Within rev-vdW-DF2, Sc(cyclo[C(CH2)CHCHCHCH])(MeCp)2 adsorbed on Al/Sc-terminated Al3Sc(111) (remark: a bond is so stretched that an adsorbate may be little more than its pieces) is found to have a shortest Sc–Al bond length between adsorbate and surface of 2.80 Å, a shortest Sc-Sc bond length at the adsorbate/surface interface of 3.56 Å, a shortest C–Al bond length between adsorbate and surface of 2.10 Å, a shortest C–Sc bond length between adsorbate and surface of 2.52 Å, a shortest H–Sc bond length between adsorbate and surface of 2.26 Å and a max. C-C bond length (adsorbate) of 1.50 Å.